Calculated properties

HSE06 run on single Ca atom adsorbed on a suspended 2H-WSe2 monolayer (remark: lacks dispersion, which matters here; not checked against measurements) finished: uncharged-defect formation energy (μ_Ca from bulk fcc Ca) = 1.39 eV